First-principles data

| Formula | Space group | Case | experiment | Method | Remark | Result |
|---|---|---|---|---|---|---|
| EuPd2Si2 | I4/mmm | - | - | DFT (PBE) | doubtful | density of states within about 0.2 eV of the Fermi level 1.109 states/eV per atom; spin polarisation near the Fermi level 45.81 % |
| tetragonal palladium(II) selenide | P4<sub>2</sub>/m | Sb-for-Pd substitution (site 2 of 3), 1 in 16 | - | DFT (PBEsol) | doubtful: the average over energy may be far from the value at the Fermi level itself, and can even change the other way | density of states within about 0.4 eV of the Fermi level 0.256 states/eV per atom |
| tetragonal ordered Hf<sub>0.5</sub>Zr<sub>0.5</sub>C(110) surface | P4/mmm | 9.3 Å film | - | revPBE | - | density of states within about 0.2 eV of the Fermi level 0.173 states/eV per atom |
| hexagonal titanium mononitride(10-10) surface | P6<sub>3</sub>/mmc | 7.6 Å film | TiN (Fm-3m): work function 3.75 eV | DFT (r2SCAN) | - | work function 3.42 eV |
| Al6Sb5As | P31m | - | - | DFT (PBEsol) | - | mean electron effective mass 0.13 m_e |
| trigonal intermetallic AuCuSn<sub>2</sub>(11-20) surface | P312 | 11.0 Å film | - | PET-OMAD-S (machine-learned potential) | - | surface energy 0.75 J/m2 |
| monoclinic ordered WSe<sub>1.75</sub>Te<sub>0.25</sub> | Pm | - | - | r2SCAN+D3(BJ) | - | lattice constant a 5.758 Å; lattice constant b 3.328 Å; lattice constant c 13.27 Å; β of the conventional cell 90.04 ° |
| tetragonal ordered Mg<sub>0.8</sub>Zn<sub>0.2</sub>O | I4/m | - | - | rigid-ion Morse (force field) | - | shear modulus (Hill average) 103.2 GPa; Young's modulus (Hill average) 258.1 GPa; elastic constant C11 305.1 GPa; elastic constant C12 104.2 GPa; elastic constant C13 108.5 GPa; elastic constant C33 298.5 GPa |
| monoclinic ordered SnS<sub>0.25</sub>Se<sub>1.75</sub> | Pm | neutral vacant Sn site (site 1 of 4), 24-atom cell, from the pure elements | - | PET-OMat-S+D3(BJ) (machine-learned potential) | - | formation energy 2.74 eV |
| monoclinic Ge<sub>3</sub>STe<sub>2</sub>(010) surface | Cm | 4.0 Å film | - | hybrid DFT (HSE06) | - | theoretical smallest direct gap 1.320 eV |
| tetragonal ordered Hf<sub>0.5</sub>Ti<sub>0.5</sub>C | P4/mmm | neutral vacant Ti site, 32-atom cell, from the pure elements | - | MACE-MPA-0 (machine-learned potential) | - | formation energy 7.06 eV |
| rhombohedral ordered Ga<sub>0.2</sub>Al<sub>0.8</sub>Sb(11-20) surface | R3m | 8.7 Å film | Ga0.2Al0.8Sb (alloy, F-43m): band gap 1.49 eV (300 K, cast ingot, p-type 8.6e17 to 2.8e18 cm-3, optical) | DFT (r2SCAN) | - | theoretical smallest direct gap 1.419 eV |